Calculations on diffusion of Pd along the Σ9 (221)[11̄0] symmetric tilt grain boundary of fcc Au with DFT-PBEsol (remark: the same calculation in r2SCAN missed its lab check; may depend on the cell's width) yield an activation energy difference relative to bulk diffusion, along the easiest direction of -0.45 eV and an activation energy in the easiest direction minus the bulk value, plus the segregation energy of -0.42 eV.